Calculated properties

We ran HSE06 at r2SCAN's lattice on a N-on-O substitution adjacent to a Ti-on-In substitution in c-diindium trioxide (q = 0, point group C1) (remark: the structure may be metastable in r2SCAN) and found that its N–Ti bond length at the defect is 1.842 Å.